Calculated properties

According to DFT (r2SCAN), double perovskite La2MgGeO6 has a me* in the ab plane of 2.1 m₀ and an electron m* (∥ c) of 1.9 m₀. At the r2SCAN+rVV10 level, C16H13IN2S in P-1 shows a me* at 26° from the (100) plane normal of 3.2 m₀, an effective mass mn* for electrons 7° away from [1−1−1] of 9.3 m₀ and an effective mass mn* for electrons 11° away from [01−1] of 30 m₀. At the DFT (r2SCAN) level, Na2Tm2US6 in C2/m shows a me* (8° from [100]) of 11 m₀, a b-axis electron effective mass of 22 m₀ and an effective electron mass at 8° to the ab-plane normal of 36 m₀. According to r2SCAN+U, V9Sb7O32 in P-1 has an electron effective mass along a of 3.2 m₀. At the r2SCAN+U level, Co2P2O7·2H2O in P2_1/c, #14 shows a me* at 9° from the (100) plane normal of 44 m₀. At the r2SCAN+rVV10 level, Ho1 La2 Te6 Tl3 in C2/m, #12 shows a me* (3° from [100]) of 0.50 m₀, a b-axis electron effective mass of 0.90 m₀ and an effective electron mass at 3° to the ab-plane normal of 2.1 m₀. According to r2SCAN+U, La3 Mo1 O6 in R-3, #148 has a me* in the ab plane of 2.8 m₀ and an electron m* (∥ c) of 3.0 m₀. At the r2SCAN+U level, Au1 O6 V2 in P-1, #2 shows a conduction-band effective mass at 2° to the b direction of 1.3 m₀, an effective mass mn* for electrons 7° away from [10−1] of 5.1 m₀ and an effective mass mn* for electrons 31° away from [101] of 20 m₀. At the r2SCAN+U level, Mn2 O7 Si2 in Cmcm, #63 shows an electron m* (∥ c) of 1.5 m₀, a b-axis electron effective mass of 3.3 m₀ and an electron effective mass along a of 4.5 m₀. According to DFT (r2SCAN), O2 Ra1 Zn1 in P3_121, #152 has a me* in the ab plane of 0.32 m₀ and an electron m* (∥ c) of 0.31 m₀. At the DFT (r2SCAN) level, As1 Cs3 F7 in P4/mbm, #127 shows an electron m* (∥ c) of 13 m₀. According to r2SCAN+rVV10, Cl3 Cs1 Cu1 in C2/m, #12 has a me* (⊥ bc) of 2.1 m₀, a b-axis electron effective mass of 4.9 m₀ and an electron m* (∥ c) of 31 m₀.